First-principles data

r²SCAN predicts that HfTaBC (Cmcm) has an incompressibility of 267 GPa. r²SCAN gives Ru3Sr4NaO12 (P2_1/c, #14) a maximum spin polarization of the current over all directions of 0.00 %, a largest altermagnetic band splitting of 0.00 eV, an average altermagnetic (AM) splitting of opposite-spin bands of 0.000 eV and an energy of the lowest non-altermagnetic order relative to the lowest altermagnetic order of -5.5 meV per magnetic atom. r2SCAN+DMFT at 600 K with J = 0.62 eV and a fixed double counting predicts that MAX-phase GaCr2N (j: 0.62, double counting: fixed, bands: r2scan, kelvin: 600) has a minimum of the magnetic-ion character at the VBM and at the CBM (DMFT, 0 if gapless or if the gap is set by a wide band) of 0.00 %. r2SCAN+U gives Ni2ScNbO6 (P21) a formation energy from the elements of -2.5 eV per atom. r2SCAN+rVV10 gives SiSe (F222, #22) a formation energy from the elements of -0.3 eV per atom. HSE06 predicts that CuTl2F6 (I-4m2, #119) has a calculated bandgap energy of 3.8 eV. r²SCAN gives V3In2Sn5 (P4/mbm) a magnetization M of 0.0 Bohr magnetons per atom. PBEsol+DMFT at 600 K, paramagnetic gives perovskite CoSrO3 an instantaneous on-site magnetic moment m_inst (DMFT) of 2.43 μB, a local magnetic moment at long times in dynamical mean-field theory of 2.07 μB and an E_g (DMFT, paramagnetic) of 0.0 eV. r2SCAN+rVV10 predicts that MnY2Te4 (R-3m, #166) (remark: the magnetic order is undecided) has a magnetization M of 0.7 Bohr magnetons per atom. r²SCAN predicts that Rh2Fe4O9 (P-3c1, #165) has a G-modulus of 79 GPa and an E-modulus of 211 GPa. HSE06, with r2SCAN's spin-orbit correction predicts that Ga4AsP3 (P-43m) has a calculated energy gap of the cell's light-absorbing material of 1.90 eV. Experimentally, GaP0.75As0.25 (alloy, F-43m) has a band gap of 2.12 eV (300 K, indirect, single-crystal epitaxial film, optical measurement). r2SCAN+U gives Ni2O3 (R-3, #148) a magnetization M of 0.4 Bohr magnetons per atom. r2SCAN+U predicts that the (110) surface of KFePdF6 (I4/mmm) has an IP of 6.1 eV. PBEsol predicts that a (10-10) slab of SnNi9Hf2 (P-3m1, #164) (no spin) has a surface formation energy of 2.3 J m⁻². r2SCAN+rVV10 gives AlMn2AgTe4 (C2, #5) a formation energy from the elements of -0.4 eV per atom. r2SCAN+rVV10 gives Sn2Cr2S5 (P2/c, #13) a magnetization M of 0.0 Bohr magnetons per atom. r²SCAN predicts that SnIrNiMnV4 (P4/nmm, #129) has a ρ of 9.28 g/cm³, an E_hull (compound itself excluded from the hull) of 109 meV per atom, an atomization energy per atom of 4.90 eV per atom and a total density of states (TDOS) at E_F of 0.51 per eV per atom. r²SCAN predicts that AlNiNa2O4 (Imma, #74) has a ρ of 4.31 g/cm³, an E_hull (compound itself excluded from the hull) of 67 meV per atom and an atomization energy per atom of 4.76 eV per atom. diffusion Monte Carlo on cohesion (with LDA's fixed nodes) gives AlSbO4 (P-42_1m, #113) an E_coh (DMC) of 5.35 eV per atom. r2SCAN+U predicts that MoIn3O6 (Ibca, #73) has a G-modulus of 66 GPa and an E-modulus of 175 GPa. r²SCAN gives the (0001) surface of HfMnGe (P-62m) a surface formation energy of 2.1 J m⁻². r²SCAN gives YSrO2 (P2_1/m, #11) a formation energy from the elements of -3.1 eV per atom. r2SCAN+U gives TiFe3O6 (C2/m, #12) a maximum on-site magnetic moment of 3.92 μB, a spontaneous magnetization of 0.00 T and an energy advantage of parallel spin alignment over the best alternative arrangement of -11 meV per magnetic atom. PBEsol predicts that Al3Pt2Si (Pn-3m, #224) has an incompressibility of 152 GPa.